MACE-MPA-0 (machine-learned potential) gives tetragonal CrSn2O6 (P4_2/mnm, No. 136) (-2.4% strain applied along the [110] axis) an energy difference ΔE with respect to the unstrained lattice of 5.800 meV atom⁻¹ and a σ (uniaxial, tension positive) of -7.066 GPa.
CHGNet 0.3.0 (machine-learned potential) predicts that orthorhombic Ti5Cu6Al (Immm, No. 71) (+0.8% (010) biaxial strain) has an energy difference ΔE with respect to the unstrained lattice of 0.195 meV atom⁻¹ and a mean biaxial stress (tension positive) of 0.198 GPa.
rev-vdW-DF2 predicts that trigonal Ga8TeSe4S3 (P3m1, No. 156) (-1.6% (0001) biaxial strain) has an energy difference ΔE with respect to the unstrained lattice of 4.803 meV atom⁻¹ and a mean biaxial stress (tension positive) of -1.910 GPa.
MACE-MPA-0 (machine-learned potential) gives rhombohedral Pt3CuGe6 (R-3m, No. 166) (uniaxial [0001] strain of +3%, laterally clamped) an energy difference ΔE with respect to the unstrained lattice of 8.928 meV atom⁻¹ and a σ (uniaxial, tension positive) of 5.051 GPa.
EAM (force field) predicts that Ni3Pt4Cu (P4/mmm) (+2% uniaxial strain along [001]) has an energy difference ΔE with respect to the unstrained lattice of 1.154 meV atom⁻¹ and a σ (uniaxial, tension positive) of 1.516 GPa.
SevenNet-0+D3(BJ) (machine-learned potential) predicts that rhombohedral CdTl4P4Se (R3m, No. 160) (+2.4% strain applied along the [1-100] axis) has an energy difference ΔE with respect to the unstrained lattice of 1.885 meV atom⁻¹ and a σ (uniaxial, tension positive) of 0.940 GPa.
SevenNet-0 (machine-learned potential) gives SrCd2As2 (P-3m1) (+0.8% uniaxial strain along [0001]) an energy difference ΔE with respect to the unstrained lattice of 0.230 meV atom⁻¹ and a σ (uniaxial, tension positive) of 0.345 GPa.
PBEsol predicts that FeSi-type CoGe (+0.75% (111) biaxial strain) has an energy difference ΔE with respect to the unstrained lattice of 1.308 meV atom⁻¹ and a mean biaxial stress (tension positive) of 2.510 GPa.
SevenNet-l3i5 (machine-learned potential) predicts that Rh2NiAl4 (R-3m) (-3% biaxial strain in the (0001) plane) has an energy difference ΔE with respect to the unstrained lattice of 17.46 meV atom⁻¹ and a mean biaxial stress (tension positive) of -6.506 GPa.
MACE-MPA-0 (machine-learned potential) gives tetragonal Nb6MoPd (I4/mmm, No. 139) (-1.5% (110) biaxial strain) an energy difference ΔE with respect to the unstrained lattice of 7.173 meV atom⁻¹ and a mean biaxial stress (tension positive) of -4.450 GPa.
PBEsol predicts that a 2D form of Sb2S3 (+1.6% uniaxial strain along the shortest lattice vector, other dimensions fixed) has an energy difference ΔE with respect to the unstrained lattice of 1.472 meV atom⁻¹ and a uniaxial membrane stress (negative in compression) of 0.717 N/m.
PBEsol gives cubic TiS2 (Fd-3m, No. 227) (+2% (110) biaxial strain) an energy difference ΔE with respect to the unstrained lattice of 4.564 meV atom⁻¹ and a mean biaxial stress (tension positive) of 2.144 GPa.